Calculated properties

## gas-phase dissociative electron attachment e⁻ + InMe3(OMe2) → InMe3⁻ + Me2O
CCSD(T)//ωB97X-D3(BJ) results
remark: not checked against measurements
thermodynamic energy threshold E_thr at 0 K: 0.30 eV

## unsupported w-ZnO(0001) film (P6_3mc, 7 cation layers), OH⁻/H⁺ adsorbed on the positive/negative polar surface, 2 of each per 2×2 supercell of area 36 Å²
r2SCAN+rVV10 results
remark: not checked against measurements
specific surface energy (mean of both faces, relative to the crystal and free H2O at 0 K): 0.61 J/m²
energy with respect to bulk wurtzite (P63mc) and gas-phase H2O at 0 K: 99.1 meV per cation
reaction energy relative to the bare film per pair of charges added to the surfaces, with uptake of H2O (negative if favorable): -3.299 eV

## F-modified a-HfO2 (O → 2 F, 5.0 per nm²), initially bare, recoil ejection of HfF5 from the surface, whole HfF5 group kicked away from the surface along its normal, ligands shared with neighbours included, 1 Hf-F and 4 F-Hf surface bonds, Hf 1.87 Å below the topmost atom, 1.19 nm² slab cell at 0 K, single trajectory, 13.05 eV recoil
r2SCAN molecular dynamics results
remark: a learned potential made the glass
potential energy change at 158.9 fs: 6.83 eV
potential energy change at 187.05 fs: 7.21 eV
potential energy change at 214.05 fs: 7.13 eV

## α-cristobalite SiO2(101) with 2.4 OSiMe3 and 2.4 OH per nm², one impact of a neutral 25 eV Ar atom, incident along the normal, aimed at a point 0.1 Å from the highest Si atom, on a line that passes 0.87 Å from H 2.2 Å above the top and 1.28 Å from C 1.2 Å above the top, slab at 0 K
r2SCAN molecular dynamics results
remark: not checked against measurements; a longer run might end differently; one trajectory, not a mean
number of the slab's bonds left broken between the atoms that remain, after relaxing: 0.00
N_new, new bonds in the slab between remaining atoms after relaxing: 0.00